Calculated properties

BaSrAuBi in F-43m | HSE06 | high-frequency dielectric constant ε∞: 19.1 | refractive index: 4.37 | birefringence: 0.000 | reflectivity below the band gap: 0.394 | electronic polarizability: 27.3 Å³ per formula unit